Ti2IrRhSb2 (P-4m2) by PBEsol => compression modulus 165 GPa
CsScCdI6 (P312) by PBEsol => compression modulus 11 GPa
Fr2Ga2Sb2O (C2/m) by PBEsol => compression modulus 25 GPa
Cd3AsClI2 (Pm) by HSE12s => compression modulus 21 GPa
ordered PdIn0.5Ga0.5 (Fm-3m) by PBEsol => compression modulus 143 GPa
rock salt ScP (Fm-3m) by PBEsol => compression modulus 104 GPa
Ag10PtAu (Fmmm) by EAM (force field) => compression modulus 108 GPa
HfPtAu2 (P4/mmm) by SevenNet-0 (machine-learned potential) => compression modulus 189 GPa
CuAgZnGeS4 (I-4) by PBEsol => compression modulus 78 GPa
Al4S2TeSe3 (P1) by PBEsol => compression modulus 29 GPa
Zr6PtAg (Pm-3) by PBEsol => compression modulus 128 GPa
SrMg2InAl (I4mm) by PET-OMAD-S (machine-learned potential) => compression modulus 38 GPa
ZrTiNi6 (Cmmm) by PBEsol => compression modulus 199 GPa
Mg4ZnS2Te3 (R3m) by PET-MAD-S 1.6 (machine-learned potential) => compression modulus 45 GPa
Rb4Pd2Se3S (Cm) by PBEsol => compression modulus 31 GPa
Ca2IrAgC (P4/mmm) by PET-OMat-S (machine-learned potential) => compression modulus 74 GPa